Calculated properties

According to derived from our DFT code (r²SCAN) and from the RPA on formation and cohesion (on PBEsol's orbitals), rocksalt lanthanum monosulphide (Fm-3m) has an excess of the RPA's formation energy over the functional's of 0.16 eV per atom.
At the derived from VASP (r²SCAN) and from the RPA on formation and cohesion (on r²SCAN's orbitals) level, SrN2 (strontium pernitride) (I4/mmm) shows an excess of the RPA's formation energy over the functional's of 0.17 eV per atom.
At the derived from VASP (r²SCAN) and from the RPA on formation and cohesion (on r²SCAN's orbitals) level, K1 N2 V1 (I-42d) shows an excess of the RPA's formation energy over the functional's of 0.27 eV per atom.
At the derived from VASP (BEEF-vdW) and from the RPA on formation and cohesion (on PBEsol's orbitals) level, rock-salt LaN (Fm-3m) shows an excess of the RPA's formation energy over the functional's of -0.06 eV per atom.
According to derived from VASP (r²SCAN) and from the RPA on formation and cohesion (on r²SCAN's orbitals), WC-type vanadium(III) nitride (P-6m2) has an excess of the RPA's formation energy over the functional's of 0.18 eV per atom.